Computed values

According to r2SCAN+rVV10, C9H15GdO12 (space group Cc) has a volume of 8.2 Å3/atom.

At the r2SCAN shifted to the HSE06 gap level, Ba11W4O23 (space group P1) shows a RI at 589 nm (vibration direction 30° from a) of 2.04, a refractive index at 589 nm in a direction 39° from the b axis of 2.05 and a 589 nm refractive index for polarization 19° off the c-axis of 2.06.